Calculated properties

We ran r²SCAN on Ce_Si in zircon-type ZrSiO₄ and found that its Bader charge of the Ce atom (defect charge +2) is 2.32 e, its Bader charge of the Ce atom (defect charge 0) is 2.31 e and its Bader charge of the Ce atom (defect charge -1) is 2.05 e.